Relaxed structures from a DFT study of an N vacancy near the interface of pseudomorphic Al0.5Ga0.5N on GaN(0001)

They can include metastable forms and reference structures, such as a clean host or a free molecule. Learned potentials proposed many of the starting structures, and made any amorphous part.

A periodic cell (Al40Ga120N159, net moment 1 μB), relaxed in r2SCAN:
319
Lattice="12.7344 0 0 0 11.0283 0 0 0 25.6158" pbc="T T T"
N 3.178 1.836 0.681
N 6.362 1.837 0.724
N 9.543 1.835 0.684
N 12.731 1.836 0.726
N 1.587 4.59 0.679
N 4.771 4.594 0.723
N 7.952 4.592 0.682
N 11.14 4.593 0.729
N 6.36 7.35 0.681
N 12.728 7.347 0.684
N 3.18 7.351 0.728
N 9.547 7.35 0.728
N 1.588 10.108 0.725
N 4.769 10.109 0.679
N 7.955 10.108 0.728
N 11.134 10.105 0.686
Ga 1.592 0.919 1.348
Ga 4.765 0.914 1.338
Ga 7.958 0.92 1.349
Ga 11.133 0.914 1.338
Ga 0.002 3.676 1.348
Ga 3.174 3.671 1.338
Ga 6.367 3.677 1.347
Ga 9.541 3.671 1.338
Ga 1.583 6.426 1.337
Ga 4.776 6.434 1.348
Ga 7.948 6.428 1.338
Ga 3.184 9.192 1.348
Ga 6.356 9.186 1.337
Ga 12.725 9.184 1.337
Ga 11.143 6.433 1.351
Ga 9.55 9.19 1.352
N 1.591 0.919 3.304
N 4.771 0.917 3.297
N 7.958 0.919 3.304
N 11.138 0.917 3.297
N 0 3.676 3.304
N 3.179 3.674 3.297
N 6.366 3.676 3.303
N 9.546 3.674 3.297
N 1.587 6.431 3.296
N 4.775 6.433 3.303
N 7.954 6.431 3.297
N 11.142 6.433 3.305
N 3.183 9.191 3.303
N 6.362 9.189 3.296
N 9.549 9.19 3.306
N 12.73 9.188 3.297
Ga 3.182 1.838 3.936
Ga 6.364 1.837 3.932
Ga 9.549 1.838 3.936
Ga 12.731 1.837 3.932
Ga 1.59 4.595 3.936
Ga 4.772 4.594 3.932
Ga 7.957 4.595 3.935
Ga 11.14 4.594 3.933
Ga 3.18 7.351 3.931
Ga 6.365 7.352 3.935
Ga 9.547 7.351 3.934
Ga 12.733 7.352 3.936
Ga 1.589 10.108 3.932
Ga 4.774 10.109 3.936
Ga 7.955 10.108 3.933
Ga 11.141 10.109 3.936
N 0 1.839 5.891
N 3.184 1.839 5.893
N 6.367 1.839 5.891
N 9.551 1.839 5.893
N 1.592 4.596 5.893
N 4.775 4.596 5.89
N 7.96 4.596 5.892
N 11.142 4.596 5.891
N 0 7.353 5.893
N 3.183 7.353 5.889
N 6.367 7.353 5.892
N 9.55 7.353 5.892
N 1.591 10.11 5.891
N 4.775 10.11 5.892
N 7.959 10.11 5.891
N 11.143 10.11 5.893
Ga 1.591 0.92 6.525
Ga 4.776 0.92 6.525
Ga 7.959 0.92 6.525
Ga 11.143 0.92 6.526
Ga -0.001 3.677 6.525
Ga 3.184 3.678 6.525
Ga 6.367 3.677 6.524
Ga 9.551 3.677 6.526
Ga 1.592 6.435 6.526
Ga 4.774 6.435 6.525
Ga 7.959 6.434 6.526
Ga 11.142 6.434 6.526
Ga 0 9.191 6.526
Ga 3.183 9.191 6.524
Ga 6.367 9.191 6.525
Ga 9.55 9.191 6.526
N 1.594 0.921 8.484
N 4.778 0.921 8.482
N 7.962 0.921 8.484
N 11.145 0.921 8.482
N 0.001 3.678 8.484
N 3.185 3.68 8.482
N 6.37 3.679 8.483
N 9.554 3.678 8.482
N 1.593 6.437 8.482
N 4.776 6.437 8.483
N 7.961 6.436 8.482
N 11.144 6.435 8.486
N 0.001 9.193 8.483
N 3.184 9.192 8.483
N 6.37 9.193 8.481
N 9.553 9.192 8.485
Ga 0.001 1.84 9.118
Ga 3.187 1.842 9.114
Ga 6.37 1.841 9.115
Ga 9.555 1.841 9.116
Ga 1.593 4.599 9.114
Ga 4.777 4.599 9.115
Ga 7.963 4.598 9.116
Ga 11.144 4.597 9.12
Ga 0.003 7.356 9.118
Ga 3.184 7.355 9.119
Ga 6.37 7.356 9.116
Ga 9.552 7.354 9.119
Ga 1.592 10.111 9.118
Ga 4.778 10.111 9.113
Ga 7.96 10.111 9.118
Ga 11.146 10.112 9.118
N 0.003 1.84 11.077
N 3.192 1.845 11.07
N 6.373 1.842 11.073
N 9.56 1.843 11.073
N 1.595 4.602 11.07
N 4.78 4.602 11.073
N 7.967 4.6 11.071
N 11.146 4.596 11.079
N 0.005 7.358 11.075
N 3.183 7.357 11.079
N 6.373 7.358 11.072
N 9.553 7.353 11.079
N 1.592 10.112 11.077
N 4.78 10.111 11.069
N 7.961 10.111 11.077
N 11.149 10.114 11.075
Ga 1.598 0.924 11.7
Ga 4.784 0.92 11.704
Ga 7.967 0.923 11.703
Ga 11.148 0.922 11.718
Ga 0.006 3.679 11.707
Ga 3.187 3.686 11.705
Ga 6.374 3.682 11.701
Ga 9.555 3.679 11.717
Ga 1.593 6.437 11.718
Ga 4.78 6.442 11.705
Ga 7.961 6.436 11.716
Ga 11.148 6.436 11.708
Ga 0.003 9.194 11.72
Ga 3.186 9.197 11.708
Ga 6.369 9.193 11.715
Ga 9.556 9.194 11.706
N 1.637 0.947 13.654
N 4.761 0.903 13.667
N 8.002 0.942 13.656
N 11.124 0.905 13.688
N 0.04 3.693 13.664
N 3.161 3.676 13.668
N 6.406 3.703 13.655
N 9.528 3.663 13.684
N 1.565 6.421 13.686
N 7.932 6.42 13.682
N 4.809 6.465 13.659
N 11.181 6.452 13.663
N 3.214 9.22 13.664
N 6.34 9.178 13.682
N 9.587 9.211 13.659
N 12.712 9.18 13.69
Al 3.207 1.855 14.224
Ga 0.017 1.838 14.284
Ga 6.38 1.846 14.269
Al 9.561 1.842 14.264
Al 1.598 4.601 14.265
Ga 4.785 4.609 14.271
Al 7.967 4.601 14.263
Ga 11.155 4.595 14.284
Al 0.005 7.357 14.268
Ga 3.186 7.365 14.284
Al 6.372 7.36 14.264
Ga 9.558 7.354 14.279
Ga 1.597 10.127 14.287
Al 4.779 10.116 14.263
Ga 7.965 10.114 14.276
Al 11.146 10.112 14.267
N 3.208 1.857 16.104
N 9.531 1.82 16.157
N 6.415 1.866 16.227
N 1.563 4.578 16.162
N 4.818 4.636 16.23
N 7.937 4.581 16.158
N 11.191 4.6 16.245
N 6.338 7.343 16.159
N 12.704 7.337 16.161
N 3.207 7.393 16.246
N 9.587 7.364 16.237
N 4.739 10.099 16.161
N 7.99 10.129 16.234
N 11.107 10.088 16.158
N 0.06 1.84 16.258
N 1.618 10.166 16.263
Ga 4.79 0.925 16.788
Al 7.974 0.925 16.798
Ga 11.141 0.907 16.809
Al 1.678 0.976 16.797
Al 0.023 3.66 16.822
Ga 3.193 3.693 16.79
Al 6.38 3.69 16.795
Ga 9.551 3.67 16.807
Ga 1.583 6.433 16.809
Ga 7.952 6.432 16.805
Al 11.153 6.427 16.805
Al 4.779 6.457 16.801
Al 3.175 9.221 16.822
Ga 6.357 9.194 16.806
Al 9.553 9.188 16.802
Ga 12.72 9.19 16.812
N 4.769 0.908 18.748
N 7.989 0.937 18.692
N 0.063 3.605 18.716
N 3.174 3.694 18.749
N 6.403 3.708 18.69
N 11.174 6.413 18.699
N 4.793 6.488 18.695
N 9.561 9.191 18.695
N 3.147 9.277 18.716
N 11.066 0.874 18.757
N 9.515 3.648 18.765
N 1.548 6.401 18.767
N 7.916 6.415 18.765
N 12.651 9.127 18.759
N 6.311 9.18 18.764
Al 9.537 1.829 19.337
Al 3.225 1.873 19.257
Ga 6.387 1.854 19.334
Al 1.586 4.573 19.334
Ga 4.794 4.632 19.334
Al 7.957 4.595 19.334
Ga 11.165 4.55 19.339
Ga 9.555 7.338 19.335
Al 12.716 7.325 19.338
Ga 3.158 7.388 19.337
Al 6.354 7.361 19.334
Al 4.743 10.119 19.334
Ga 7.95 10.111 19.334
Al 11.11 10.086 19.334
Ga 0.043 1.671 19.356
Ga 1.46 10.212 19.363
N 3.119 1.804 21.161
N 9.503 1.811 21.229
N 1.549 4.569 21.225
N 7.918 4.571 21.225
N 6.324 7.331 21.226
N 12.688 7.32 21.23
N 4.727 10.087 21.224
N 11.092 10.079 21.228
N 0.015 1.846 21.324
N 6.387 1.856 21.294
N 4.801 4.612 21.294
N 11.168 4.601 21.298
N 3.204 7.369 21.295
N 9.575 7.362 21.297
N 1.605 10.112 21.33
N 7.979 10.124 21.296
Ga 4.749 0.912 21.847
Ga 3.165 3.662 21.847
Al 1.58 0.911 21.866
Al 7.952 0.917 21.868
Ga 11.117 0.902 21.873
Al 6.365 3.678 21.866
Ga 9.535 3.664 21.867
Al 12.732 3.67 21.864
Ga 1.575 6.422 21.866
Al 4.77 6.436 21.865
Ga 7.941 6.425 21.866
Al 11.138 6.424 21.867
Al 3.176 9.188 21.866
Ga 6.346 9.185 21.864
Al 9.542 9.185 21.867
Ga 12.706 9.171 21.875
N 1.626 0.939 23.761
N 4.729 0.899 23.809
N 7.986 0.936 23.762
N 11.098 0.892 23.83
N 3.144 3.647 23.809
N 0.03 3.694 23.762
N 6.397 3.695 23.759
N 9.509 3.652 23.826
N 1.552 6.408 23.824
N 7.917 6.41 23.824
N 11.171 6.448 23.762
N 4.804 6.451 23.759
N 3.214 9.206 23.762
N 6.324 9.168 23.823
N 9.577 9.206 23.762
N 12.688 9.164 23.832
Ga -0.001 1.837 24.388
Al 3.174 1.833 24.4
Ga 6.362 1.838 24.386
Al 9.539 1.832 24.402
Al 1.584 4.588 24.395
Ga 4.773 4.594 24.386
Al 7.95 4.59 24.4
Ga 11.142 4.593 24.392
Al 6.357 7.348 24.398
Al 12.724 7.343 24.402
Ga 3.182 7.352 24.392
Ga 9.549 7.35 24.392
Ga 1.59 10.108 24.387
Al 4.764 10.107 24.395
Ga 7.956 10.108 24.392
Al 11.13 10.102 24.404

A periodic cell (Al40Ga120N159, charge +1), relaxed in r2SCAN:
319
Lattice="12.7344 0 0 0 11.0283 0 0 0 25.6158" pbc="T T T"
N 0.003 1.841 0.728
N 3.182 1.839 0.684
N 6.369 1.841 0.729
N 9.55 1.838 0.681
N 1.59 4.596 0.682
N 4.777 4.598 0.729
N 7.958 4.596 0.682
N 11.146 4.598 0.727
N -0.001 7.354 0.681
N 3.185 7.356 0.727
N 6.365 7.353 0.682
N 9.553 7.355 0.727
N 1.594 10.113 0.728
N 4.773 10.11 0.683
N 7.961 10.112 0.728
N 11.142 10.11 0.681
Ga 4.771 0.917 1.345
Ga 11.137 0.917 1.343
Ga 3.178 3.676 1.345
Ga 9.546 3.675 1.342
Ga 1.586 6.433 1.343
Ga 7.954 6.432 1.342
Ga 6.362 9.189 1.343
Ga 12.729 9.189 1.343
Ga 1.597 0.924 1.357
Ga 7.966 0.924 1.355
Ga 0.005 3.681 1.356
Ga 6.373 3.681 1.356
Ga 4.781 6.439 1.355
Ga 11.148 6.438 1.354
Ga 3.189 9.195 1.356
Ga 9.557 9.195 1.354
N 1.593 0.921 3.308
N 4.773 0.919 3.3
N 7.961 0.922 3.307
N 11.141 0.919 3.299
N 0.002 3.678 3.307
N 3.181 3.676 3.3
N 6.369 3.679 3.307
N 9.549 3.676 3.299
N 1.59 6.433 3.299
N 4.777 6.436 3.307
N 7.957 6.433 3.299
N 11.144 6.435 3.306
N 3.185 9.193 3.307
N 6.365 9.191 3.299
N 9.553 9.193 3.306
N 12.732 9.191 3.299
Ga -0.001 1.839 3.937
Ga 3.184 1.84 3.941
Ga 6.366 1.839 3.937
Ga 9.552 1.84 3.939
Ga 1.592 4.597 3.94
Ga 4.774 4.596 3.937
Ga 7.96 4.597 3.939
Ga 11.141 4.596 3.936
Ga 0.001 7.354 3.939
Ga 3.182 7.353 3.937
Ga 6.368 7.354 3.939
Ga 9.55 7.353 3.935
Ga 1.591 10.11 3.937
Ga 4.776 10.111 3.94
Ga 7.958 10.11 3.936
Ga 11.143 10.111 3.94
N -0.001 1.838 5.895
N 3.183 1.839 5.897
N 6.366 1.838 5.894
N 9.55 1.839 5.896
N 1.591 4.596 5.896
N 4.774 4.596 5.894
N 7.959 4.596 5.895
N 11.142 4.595 5.894
N 0 7.353 5.896
N 3.182 7.353 5.894
N 6.367 7.353 5.895
N 9.55 7.353 5.893
N 1.591 10.11 5.895
N 4.775 10.11 5.896
N 7.958 10.11 5.893
N 11.142 10.11 5.896
Ga 1.591 0.919 6.528
Ga 4.775 0.92 6.528
Ga 7.958 0.919 6.527
Ga 11.142 0.92 6.527
Ga 3.183 3.677 6.528
Ga 6.366 3.676 6.527
Ga 9.55 3.677 6.527
Ga 12.733 3.676 6.528
Ga 1.591 6.434 6.527
Ga 4.774 6.434 6.527
Ga 7.958 6.434 6.526
Ga 11.141 6.434 6.526
Ga 0 9.191 6.527
Ga 3.182 9.191 6.528
Ga 6.367 9.191 6.527
Ga 9.549 9.19 6.526
N 1.59 0.919 8.49
N 4.774 0.919 8.487
N 7.957 0.919 8.487
N 11.141 0.919 8.486
N 3.182 3.676 8.487
N 6.365 3.676 8.488
N 9.549 3.676 8.484
N 12.733 3.676 8.489
N 1.591 6.433 8.486
N 4.774 6.433 8.487
N 7.957 6.433 8.484
N 11.141 6.433 8.486
N -0.001 9.19 8.486
N 3.182 9.19 8.489
N 6.365 9.19 8.485
N 9.549 9.19 8.486
Ga 3.183 1.839 9.116
Ga 6.365 1.838 9.117
Ga 9.55 1.839 9.113
Ga 12.732 1.837 9.118
Ga 1.592 4.596 9.115
Ga 4.773 4.595 9.117
Ga 7.959 4.596 9.114
Ga 11.139 4.595 9.116
Ga -0.001 7.352 9.114
Ga 3.181 7.351 9.117
Ga 6.367 7.353 9.114
Ga 9.548 7.351 9.116
Ga 1.589 10.108 9.118
Ga 4.775 10.11 9.115
Ga 7.956 10.108 9.116
Ga 11.141 10.109 9.113
N 3.183 1.839 11.079
N 6.362 1.836 11.081
N 9.55 1.839 11.073
N 12.73 1.836 11.084
N 1.593 4.596 11.076
N 4.771 4.593 11.081
N 7.959 4.596 11.073
N 11.138 4.593 11.079
N 9.546 7.35 11.078
N 0 7.352 11.074
N 3.179 7.35 11.08
N 6.367 7.353 11.073
N 1.587 10.108 11.084
N 4.776 10.111 11.076
N 7.954 10.107 11.078
N 11.142 10.109 11.073
Ga 1.591 0.92 11.701
Ga 4.773 0.917 11.712
Ga 7.958 0.919 11.7
Ga 11.135 0.916 11.707
Ga 3.181 3.676 11.712
Ga 6.367 3.677 11.701
Ga 9.546 3.675 11.711
Ga 12.733 3.679 11.698
Ga 1.588 6.432 11.711
Ga 4.776 6.434 11.701
Ga 7.955 6.431 11.711
Ga 11.14 6.433 11.7
Ga 3.185 9.189 11.698
Ga 6.364 9.188 11.711
Ga 9.548 9.189 11.699
Ga 12.728 9.186 11.707
N 1.62 0.936 13.675
N 4.741 0.902 13.689
N 7.987 0.936 13.659
N 11.107 0.899 13.682
N 0.029 3.695 13.661
N 3.151 3.656 13.69
N 6.397 3.695 13.66
N 9.518 3.658 13.682
N 1.559 6.414 13.684
N 7.926 6.415 13.682
N 11.171 6.45 13.658
N 4.805 6.452 13.66
N 3.213 9.207 13.661
N 6.333 9.172 13.682
N 9.579 9.207 13.657
N 12.699 9.169 13.682
Ga 12.721 1.843 14.249
Ga 1.588 10.097 14.249
Al 3.186 1.84 14.252
Ga 6.37 1.84 14.269
Al 9.545 1.839 14.257
Al 1.59 4.596 14.258
Ga 4.778 4.598 14.269
Al 7.958 4.596 14.259
Ga 11.138 4.597 14.27
Al 12.731 7.348 14.257
Ga 3.183 7.35 14.27
Al 6.367 7.352 14.258
Ga 9.549 7.351 14.27
Al 4.776 10.108 14.258
Ga 7.957 10.109 14.269
Al 11.136 10.106 14.255
N 3.142 1.815 16.181
N 9.516 1.819 16.156
N 0.021 1.851 16.238
N 6.393 1.856 16.235
N 1.558 4.575 16.159
N 4.802 4.613 16.235
N 7.925 4.575 16.157
N 11.174 4.608 16.235
N 6.332 7.334 16.157
N 12.7 7.331 16.157
N 3.209 7.374 16.235
N 9.58 7.366 16.233
N 1.613 10.122 16.237
N 4.739 10.092 16.158
N 7.986 10.126 16.232
N 11.105 10.088 16.154
Al 1.577 0.911 16.664
Ga 4.778 0.908 16.793
Al 7.962 0.92 16.793
Ga 11.118 0.905 16.795
Al 0.004 3.681 16.794
Ga 3.175 3.686 16.794
Al 6.372 3.681 16.794
Ga 9.541 3.672 16.799
Ga 1.582 6.432 16.799
Al 4.778 6.441 16.793
Ga 7.95 6.428 16.799
Al 11.144 6.432 16.795
Al 3.189 9.194 16.794
Ga 6.36 9.184 16.799
Al 9.549 9.188 16.794
Ga 12.709 9.176 16.795
N 8 0.939 18.689
N 0.053 3.669 18.689
N 6.402 3.701 18.691
N 11.184 6.447 18.69
N 4.803 6.468 18.689
N 3.201 9.241 18.689
N 9.584 9.207 18.688
N 4.743 0.903 18.757
N 11.118 0.895 18.755
N 3.152 3.66 18.757
N 9.522 3.657 18.759
N 1.559 6.413 18.759
N 7.925 6.417 18.76
N 6.329 9.178 18.759
N 12.701 9.179 18.755
Ga 0.017 1.814 19.326
Al 9.549 1.839 19.333
Ga 6.399 1.852 19.337
Al 1.587 4.595 19.337
Ga 4.799 4.622 19.337
Al 7.959 4.598 19.333
Ga 11.15 4.592 19.335
Al 12.731 7.346 19.334
Ga 3.181 7.364 19.336
Al 6.364 7.356 19.332
Ga 9.558 7.353 19.334
Ga 1.577 10.14 19.326
Al 4.771 10.108 19.337
Ga 7.966 10.111 19.334
Al 11.13 10.101 19.333
Al 3.293 1.903 19.378
N 3.149 1.821 21.222
N 9.519 1.818 21.221
N 1.559 4.579 21.222
N 7.925 4.575 21.222
N 6.332 7.334 21.221
N 12.7 7.336 21.221
N 4.741 10.093 21.222
N 11.106 10.089 21.219
N 0.042 1.852 21.278
N 6.399 1.858 21.291
N 4.806 4.617 21.291
N 11.179 4.612 21.29
N 3.213 7.378 21.29
N 9.584 7.37 21.291
N 1.623 10.142 21.278
N 7.991 10.129 21.292
Al 1.597 0.924 21.874
Ga 4.781 0.907 21.88
Al 7.968 0.922 21.869
Ga 11.131 0.91 21.866
Al 0.008 3.683 21.865
Ga 3.174 3.691 21.88
Al 6.375 3.683 21.871
Ga 9.543 3.672 21.869
Ga 1.582 6.435 21.87
Al 4.781 6.443 21.869
Ga 7.951 6.429 21.868
Al 11.148 6.437 21.867
Al 3.192 9.198 21.865
Ga 6.362 9.185 21.869
Al 9.554 9.191 21.868
Ga 12.719 9.187 21.866
N 1.631 0.943 23.758
N 4.742 0.902 23.824
N 7.996 0.942 23.759
N 11.112 0.902 23.818
N 0.038 3.696 23.754
N 3.15 3.658 23.824
N 6.403 3.7 23.76
N 9.518 3.658 23.821
N 1.558 6.415 23.822
N 7.925 6.416 23.822
N 4.811 6.457 23.759
N 11.18 6.455 23.757
N 3.217 9.216 23.755
N 6.332 9.173 23.822
N 9.588 9.213 23.759
N 12.703 9.174 23.818
Ga 0.006 1.843 24.399
Al 3.182 1.839 24.409
Ga 6.376 1.845 24.4
Al 9.549 1.839 24.403
Al 1.588 4.596 24.405
Ga 4.784 4.603 24.4
Al 7.958 4.596 24.404
Ga 11.149 4.6 24.395
Ga 3.189 7.359 24.396
Al 6.365 7.353 24.404
Ga 9.557 7.357 24.396
Al 12.732 7.352 24.403
Ga 1.598 10.115 24.399
Al 4.772 10.108 24.405
Ga 7.965 10.114 24.397
Al 11.14 10.109 24.402

A periodic cell (Al40Ga120N159, net moment 1 μB), relaxed in r2SCAN:
319
Lattice="12.7344 0 0 0 11.0283 0 0 0 25.6158" pbc="T T T"
N 3.178 1.835 0.679
N 6.364 1.837 0.726
N 9.546 1.836 0.679
N 12.733 1.839 0.724
N 1.586 4.592 0.679
N 4.772 4.594 0.726
N 7.953 4.593 0.682
N 11.141 4.596 0.725
N 3.182 7.352 0.726
N 6.362 7.35 0.682
N 9.549 7.353 0.727
N 12.73 7.351 0.68
N 1.591 10.109 0.724
N 4.771 10.107 0.68
N 7.957 10.11 0.727
N 11.138 10.108 0.678
Ga 1.593 0.921 1.347
Ga 4.766 0.915 1.337
Ga 7.961 0.922 1.348
Ga 11.134 0.915 1.335
Ga 0.001 3.678 1.348
Ga 3.174 3.671 1.337
Ga 6.368 3.678 1.349
Ga 9.542 3.672 1.336
Ga 1.583 6.429 1.335
Ga 4.777 6.435 1.349
Ga 7.95 6.43 1.337
Ga 11.145 6.436 1.348
Ga 3.185 9.192 1.348
Ga 6.359 9.187 1.337
Ga 9.554 9.194 1.348
Ga 12.726 9.187 1.335
N 1.589 0.919 3.303
N 4.769 0.917 3.296
N 7.956 0.92 3.304
N 11.137 0.917 3.296
N 3.177 3.674 3.296
N 6.364 3.676 3.304
N 9.545 3.674 3.296
N 12.732 3.676 3.303
N 1.586 6.431 3.296
N 4.773 6.433 3.304
N 7.953 6.431 3.297
N 11.14 6.434 3.304
N 3.181 9.191 3.303
N 6.361 9.188 3.297
N 9.549 9.191 3.304
N 12.729 9.189 3.296
Ga 3.18 1.838 3.936
Ga 6.362 1.837 3.932
Ga 9.548 1.838 3.935
Ga 12.729 1.837 3.931
Ga 1.588 4.595 3.935
Ga 4.77 4.594 3.932
Ga 7.955 4.595 3.935
Ga 11.138 4.594 3.931
Ga 3.178 7.351 3.932
Ga 6.364 7.352 3.936
Ga 9.546 7.351 3.931
Ga 12.731 7.352 3.935
Ga 1.587 10.108 3.932
Ga 4.772 10.109 3.936
Ga 7.954 10.108 3.932
Ga 11.14 10.109 3.935
N 3.179 1.837 5.893
N 6.362 1.837 5.891
N 9.546 1.837 5.893
N 12.729 1.837 5.891
N 1.587 4.595 5.893
N 4.77 4.594 5.891
N 7.954 4.594 5.893
N 11.138 4.594 5.891
N 3.178 7.351 5.891
N 6.362 7.352 5.893
N 9.546 7.352 5.89
N 12.73 7.352 5.893
N 1.587 10.108 5.891
N 4.771 10.109 5.893
N 7.954 10.108 5.891
N 11.138 10.109 5.893
Ga 1.586 0.918 6.526
Ga 4.77 0.918 6.526
Ga 7.953 0.918 6.525
Ga 11.138 0.919 6.526
Ga 3.179 3.675 6.526
Ga 6.361 3.675 6.526
Ga 9.546 3.676 6.525
Ga 12.729 3.675 6.525
Ga 1.587 6.433 6.526
Ga 4.77 6.432 6.526
Ga 7.954 6.433 6.525
Ga 11.137 6.432 6.525
Ga 3.178 9.189 6.526
Ga 6.362 9.19 6.526
Ga 9.545 9.19 6.525
Ga 12.73 9.19 6.525
N 1.586 0.918 8.486
N 4.769 0.918 8.484
N 7.952 0.918 8.485
N 11.137 0.919 8.483
N 3.178 3.675 8.483
N 6.36 3.675 8.486
N 9.545 3.676 8.482
N 12.729 3.675 8.485
N 1.587 6.432 8.483
N 4.769 6.432 8.486
N 7.953 6.433 8.482
N 11.137 6.433 8.484
N 3.178 9.19 8.486
N 6.361 9.19 8.483
N 9.545 9.19 8.484
N 12.729 9.19 8.482
Ga 3.179 1.838 9.117
Ga 6.359 1.836 9.12
Ga 9.546 1.838 9.115
Ga 12.728 1.837 9.119
Ga 1.588 4.595 9.117
Ga 4.768 4.593 9.12
Ga 7.954 4.595 9.115
Ga 11.136 4.594 9.118
Ga 3.177 7.351 9.119
Ga 6.362 7.352 9.116
Ga 9.544 7.351 9.117
Ga 12.73 7.353 9.116
Ga 1.585 10.108 9.12
Ga 4.771 10.11 9.118
Ga 7.952 10.108 9.118
Ga 11.138 10.109 9.116
N 3.178 1.838 11.075
N 6.356 1.835 11.08
N 9.546 1.839 11.071
N 12.726 1.836 11.079
N 1.589 4.595 11.074
N 4.765 4.591 11.08
N 7.954 4.596 11.071
N 11.134 4.594 11.077
N 3.175 7.351 11.079
N 6.363 7.353 11.072
N 9.542 7.351 11.076
N 12.731 7.354 11.072
N 1.583 10.108 11.08
N 4.771 10.111 11.076
N 7.95 10.107 11.077
N 11.139 10.11 11.072
Ga 1.586 0.919 11.708
Ga 4.764 0.918 11.721
Ga 7.953 0.919 11.705
Ga 11.133 0.917 11.714
Ga 3.175 3.671 11.721
Ga 6.362 3.676 11.706
Ga 9.542 3.675 11.714
Ga 12.728 3.677 11.705
Ga 1.583 6.431 11.715
Ga 4.771 6.433 11.705
Ga 7.951 6.432 11.715
Ga 11.138 6.435 11.704
Ga 3.178 9.191 11.708
Ga 6.359 9.188 11.716
Ga 9.546 9.191 11.705
Ga 12.727 9.189 11.717
N 1.614 0.937 13.665
N 4.731 0.903 13.694
N 7.983 0.938 13.659
N 11.104 0.901 13.682
N 0.024 3.695 13.66
N 3.144 3.65 13.693
N 6.392 3.694 13.659
N 9.512 3.659 13.68
N 1.554 6.414 13.681
N 4.802 6.449 13.658
N 7.922 6.416 13.681
N 11.169 6.455 13.657
N 3.208 9.209 13.664
N 6.331 9.172 13.682
N 9.578 9.21 13.658
N 12.699 9.174 13.685
Al 3.168 1.832 14.28
Ga 6.362 1.839 14.277
Al 9.544 1.84 14.263
Ga 12.725 1.84 14.274
Al 1.584 4.596 14.265
Ga 4.77 4.593 14.277
Al 7.953 4.596 14.264
Ga 11.134 4.6 14.274
Ga 3.179 7.349 14.275
Al 6.362 7.351 14.264
Ga 9.546 7.355 14.276
Al 12.73 7.353 14.265
Ga 1.587 10.111 14.282
Al 4.771 10.107 14.266
Ga 7.956 10.11 14.277
Al 11.138 10.11 14.266
N 3.127 1.806 16.201
N 9.511 1.824 16.158
N 0.018 1.86 16.241
N 6.388 1.853 16.236
N 1.553 4.578 16.158
N 4.796 4.605 16.236
N 7.918 4.577 16.159
N 11.16 4.622 16.228
N 6.33 7.331 16.159
N 12.7 7.337 16.16
N 3.211 7.363 16.228
N 9.575 7.375 16.233
N 4.743 10.087 16.158
N 7.987 10.128 16.234
N 11.109 10.094 16.16
N 1.619 10.133 16.254
Al 1.565 0.92 16.822
Ga 4.768 0.904 16.809
Al 7.96 0.923 16.801
Ga 11.121 0.916 16.812
Ga 3.163 3.676 16.81
Al 6.367 3.677 16.801
Ga 9.537 3.677 16.805
Al 12.726 3.697 16.803
Ga 1.581 6.431 16.808
Al 4.777 6.43 16.801
Ga 7.949 6.43 16.806
Al 11.142 6.445 16.802
Al 3.197 9.181 16.807
Ga 6.361 9.183 16.807
Al 9.555 9.198 16.802
Ga 12.722 9.186 16.818
N 8 0.944 18.694
N 6.402 3.69 18.694
N 12.733 3.773 18.684
N 4.821 6.428 18.694
N 11.175 6.485 18.694
N 3.276 9.143 18.686
N 9.599 9.226 18.694
N 4.744 0.893 18.763
N 11.123 0.917 18.764
N 3.137 3.636 18.765
N 9.512 3.667 18.763
N 1.565 6.415 18.764
N 7.931 6.418 18.764
N 0 9.197 18.77
N 6.351 9.169 18.765
Al 3.175 1.811 19.335
Ga 6.382 1.841 19.336
Al 9.556 1.846 19.334
Ga 0.079 1.884 19.273
Al 1.572 4.595 19.332
Ga 4.784 4.583 19.337
Al 7.95 4.596 19.334
Ga 11.129 4.632 19.338
Ga 3.203 7.328 19.34
Al 6.364 7.344 19.333
Al 0.008 7.367 19.334
Ga 9.558 7.374 19.335
Al 4.779 10.09 19.333
Ga 7.977 10.118 19.335
Al 11.162 10.124 19.334
Ga 1.694 10.171 19.294
N 3.132 1.806 21.212
N 9.512 1.821 21.224
N 1.551 4.575 21.223
N 7.917 4.574 21.226
N 6.329 7.327 21.226
N 12.699 7.332 21.225
N 4.742 10.082 21.224
N 11.109 10.091 21.224
N 0.033 1.859 21.275
N 6.393 1.853 21.295
N 4.8 4.604 21.296
N 11.165 4.62 21.298
N 3.216 7.361 21.301
N 9.579 7.375 21.297
N 1.629 10.124 21.29
N 7.991 10.128 21.296
Ga 11.137 0.919 21.849
Al 1.582 0.913 21.859
Ga 4.763 0.903 21.86
Al 7.963 0.921 21.866
Ga 3.163 3.669 21.859
Al 6.368 3.675 21.868
Ga 9.538 3.673 21.866
Al 12.732 3.679 21.856
Ga 1.58 6.428 21.866
Al 4.779 6.429 21.868
Ga 7.949 6.428 21.865
Al 11.145 6.441 21.867
Al 3.188 9.187 21.862
Ga 6.361 9.181 21.864
Al 9.558 9.197 21.865
Ga 12.731 9.188 21.853
N 1.623 0.939 23.755
N 4.735 0.898 23.818
N 7.992 0.94 23.76
N 11.106 0.9 23.815
N 0.031 3.696 23.754
N 3.144 3.651 23.817
N 6.4 3.695 23.761
N 9.512 3.656 23.824
N 1.554 6.411 23.824
N 4.81 6.45 23.762
N 7.923 6.413 23.824
N 11.176 6.456 23.761
N 3.219 9.208 23.758
N 6.331 9.169 23.823
N 9.585 9.212 23.76
N 12.699 9.17 23.818
Ga 0.001 1.841 24.386
Al 3.175 1.833 24.396
Ga 6.368 1.839 24.389
Al 9.546 1.836 24.395
Al 1.584 4.591 24.395
Ga 4.776 4.594 24.39
Al 7.953 4.593 24.399
Ga 11.144 4.598 24.388
Al 6.362 7.349 24.399
Ga 3.186 7.353 24.39
Ga 9.554 7.356 24.391
Al 12.729 7.352 24.397
Ga 1.595 10.11 24.386
Al 4.77 10.105 24.397
Ga 7.963 10.112 24.39
Al 11.14 10.109 24.393
